DFT results

defect chalcopyrite MnGa2S4 by r2SCAN → θ_CW -37 K; vs lab value: MnGa2S4 (alpha, monoclinic, C2/c): Curie-Weiss temperature -50 K